First-principles data

With rev-vdW-DF2, we obtain for Ru(acac)2(CO)₂* → Ru(acac)(CO)₂* + acac* on Ru(0001)/O (5.0 O per nm²) (1.59 nm² cell, acac: acetylacetonate) (remark: this method missed its lab check on clean surfaces' barriers; a lower path may have been missed; any barrier to entering the layer is left out; DFT didn't follow the whole path) an energy of the activated complex relative to the reactant in the gas phase of -1.90 eV.

Calculations on the loss of one F atom from adsorbed MoOF₄ to the Mo(110) surface, leaving MoOF₃* and F*, at a fluorine precoverage of 10.7 atoms per nm² (surface cell area 1.12 nm²) with RPBE//rev-vdW-DF2 (remark: the layer has a lower arrangement that the search missed; the layer rearranges into a higher form than its reference, and a lower one may exist) yield an energy of the activated complex relative to the reactant in the gas phase of -0.38 eV and an ETS(covered) − ETS(clean), both relative to the gas phase of 1.26 eV.